DFT results

Task: estimate the r²SCAN result for a nanosheet of MoSeTe (+1.2% biaxial strain in its plane).
Answer: calculated smallest direct gap 1.226 eV

Experiment gives Cu (Fm-3m) a C44 of 75.7 GPa (single crystal, 298 K), a Poisson's ratio of 0.343 (rolled), a longitudinal speed of sound of 5 km/s (298 K), a transverse speed of sound of 2260 m/s (mean value) and a Debye temperature of 315 K (3-layer polytype, calorimetric, Debye curve fitted where Cm = half of 3R).
Task: estimate the r²SCAN result for Cu.
Answer: elastic constant C44 89.92 GPa, Poisson's ratio (Hill average) 0.342, longitudinal speed of sound in a polycrystal 5.080 km/s, transverse speed of sound in a polycrystal 2.487 km/s and elastic Debye temperature 368.7 K

Q: What does LDA give for InGaAlAs3 (space group Pmn21)?
A: The energy relative to the Cm order with 71% unlike pairs is -1.416 meV/atom.

Q: What does PBEsol give for Sr2RuNbO6 (space group P4/mmm)?
A: The net moment is 0.1 μB per atom.

Task: estimate the r²SCAN+rVV10 result for NbWSi4 (space group Cmmm).
Answer: density of states within about 0.2 eV of the Fermi level 0.246 states/eV per atom

Q: What does PBE give for V3Se4 (space group C2/m) (+2% biaxial strain in the (001) plane, other dimensions held)?
A: The density of states within about 0.2 eV of the Fermi level is 0.432 states/eV per atom, the spin polarisation near the Fermi level is 26.60 % and the largest spin moment on one atom is 2.345 μB.

Q: What does HSE06@PBE give for InSbSe2Te (space group R3m) (-2% biaxial strain in the (0001) plane) (remark: doubtful: the step to a band edge, which was taken from another method's bands, may not hold here)?
A: The calculated band gap is 0.4 eV.

Q: What does MACE-MPA-0+D3(BJ) (machine-learned potential) give for TaNb2P3 (space group Cm)?
A: The energy of formation is -1.0 eV per atom.

Task: estimate the MACE-MPA-0 (machine-learned potential) result for SnSrTi2O6 (space group Amm2) (remark: without LO-TO splitting).
Answer: top optical phonon 687 cm⁻¹

Task: estimate the PBE result for TaNbCN (space group P3m1) (at 7.5 GPa).
Answer: density of states within about 0.2 eV of the Fermi level 0.388 states/eV per atom and mean Fermi velocity 4.638 10⁵ m/s

Task: estimate the PBEsol+SOC result for a sheet of VReS4 (on the lattice of MoReS4).
Answer: ionization potential 5.6 eV

Task: estimate the r²SCAN result for Mg2SnTiO6 (space group P4mm).
Answer: mean electron mass 0.59 electron masses

Task: estimate the EAM (force field) result for Mg3Ag13 (space group P4mm).
Answer: lowest optical phonon at the zone centre (negative if imaginary) 38.46 cm⁻¹

Task: estimate the PBE+SOC result for a nanosheet of MoReS2Se2 (+1.5% biaxial strain in its plane) (remark: doubtful).
Answer: work function 4.7 eV

Q: What does PBEsol give for Ba2InTaO6 (space group P4/mmm) (remark: without LO-TO splitting)?
A: The top optical phonon is 751 cm⁻¹.

Q: What does PBE give for ordered In0.5Al0.5Sb (space group R3m) (on the lattice of InGaSb2)?
A: The mean distance to the nearest neighbour is 2.740 Å and the mean distance from the Al site to its 4 nearest neighbours is 2.737 Å.